Simulation summary

| compound | symmetry | case | theory | remark | result |
|---|---|---|---|---|---|
| α-Al₂O₃ | R3̄c | Au at an interstitial site (Auᵢ), defect charge 0, electron spin 1/2, point symmetry ~C1 | PBEsol on HSE06 geometries | this charge is never the stable one | summed spin population Σρ(Al) 0.17 electrons; summed spin population Σρ(Au) 0.23 electrons; summed spin population Σρ(O) 0.61 electrons |
| 4H-SiC | - | Al-C pair (Al_Si–C_Si), 4H, q = 0, S = 1/2, Si(k)–Si(k) sites, approx. C1 symmetry | r2SCAN on HSE06 geometries | - | summed spin population Σρ(Al) 0.04 electrons; summed spin population Σρ(C) 0.94 electrons; summed spin population Σρ(Si) 0.03 electrons |
| wurtzite AlN | P6₃mc | Zn-Zr pair (Zn_Al–Zr_Al), spin-1/2 center with charge -1, near-Cs symmetry | DD-PBE0 on HSE06 geometries | - | summed spin population Σρ(Al) 0.14 electrons; summed spin population Σρ(N) 0.21 electrons; summed spin population Σρ(Zn) 0.02 electrons; summed spin population Σρ(Zr) 0.62 electrons |